DFT results

| crystal | space group | system | method | remark | result |
|---|---|---|---|---|---|
| cubic pyrochlore Nb2Ca2O7 | - | silicon dopant on an oxygen site (next to 4 Ca), site fraction 1/28 | DFT-PBEsol | - | ΔE_sub 9.82 eV |
| InAu2Y2 | P4/mbm | neutral native yttrium interstitial, relative to the pure elements, supercell of 30 atoms | DFT-r2SCAN | - | E_form 1.41 eV |
| FrSeO2F(0 1 0) slab | P2_1/m | 16.5 Å thick film | sX-LDA | - | electron affinity χ 2.77 eV |
| Na6AsBi | P-6m2 | - | PET-MAD-S 1.6 (machine-learned potential) | - | volume per atom 27.7 Å³/atom |
| Rb2PoBr6(1 1 1) slab | Fm-3m | 12.5 Å thick film | TASK | - | ionisation energy 6.80 eV |
| FeRuSi | Cmcm | - | DFT-HSE06 | - | average DOS within approximately ±0.2 eV of the Fermi level 0.230 states/eV per atom; electron spin polarization in an energy window around EF -3.66 %; largest atomic spin magnetic moment 2.820 μB |
| Ti3Sc5N8 | R-3m | - | DFT-r2SCAN | - | E_form -2.11 eV/atom |
| CoFe3Si4 | R3 | gold dopant on an iron site, site fraction 1/12 | DFT-PBEsol | - | a 6.287 Å; lattice constant c 7.712 Å; average distance from the dopant site to its 13 nearest neighbors 2.626 Å; volumetric strain based on volume per atom 2.778 % |
| Sn4Al2Sr3(0 1 0) slab | C2/m | 4.5 Å thick film | v2-sregTM | - | ionisation energy 3.59 eV |
| CuYSTe(0 1 0) slab | P2_1/c | 11.0 Å thick film | HISS+SOC | doubtful: it includes the strain energy of another functional's geometry | surface formation energy 0.83 J/m2 |
| Zn5MnHf6 | Immm | - | DFT-r2SCAN | - | E_form -0.21 eV/atom |
| ordered Ga0.5Al0.5As0.25Sb0.75 | Pm | - | DFT-r2SCAN | - | a 8.550 Å; cell parameter along the b axis 4.272 Å; lattice constant c 12.05 Å |
| AlBPSb | P3m1 | - | PET-OMAD-S (machine-learned potential) | - | Hill shear modulus 49.53 GPa; Young's modulus (Voigt–Reuss–Hill average) 125.0 GPa; elastic stiffness coefficient c11 161.3 GPa; elastic stiffness coefficient c12 57.83 GPa; elastic stiffness coefficient c13 32.48 GPa; elastic stiffness coefficient c33 219.4 GPa |
| hexagonal Ti5Si3 | - | indium dopant on a silicon site, site fraction 1/12 | DFT-PBEsol | - | ΔE_sub 2.31 eV |
| In2LaTlCl6 | R3 | - | PET-MAD-S 1.6 (machine-learned potential) | - | E_form -1.71 eV/atom |
| D022 Pt3V | - | hafnium dopant on a vanadium site, site fraction 1/9 | DFT-r2SCAN | - | average DOS within approximately ±0.4 eV of the Fermi level 0.843 states/eV per atom; electron spin polarization in an energy window around EF 36.02 %; net spin magnetic moment per cell 8.53 μB; largest atomic spin magnetic moment 1.351 μB |